| crystal | space group | system | method | remark | result |
|---|---|---|---|---|---|
| CrTe<sub>2</sub>I | C2/m, no. 12 | neutral I-on-Te antisite defect (next to 1 Cr and 2 Te), 24-atom cell | r2SCAN+rVV10 | doubtful: the moment doesn't fit the electron count, so bands are partly filled on this k-mesh | net spin magnetic moment per cell 16.21 μ_B; highest spin magnetic moment among all atomic sites 3.322 μ_B |
| Ta2Mo3 | R-3m | - | MS-PBEl | - | mean density of states in a window of roughly ±0.4 eV centred on E<sub>F</sub> 0.494 states/eV per atom |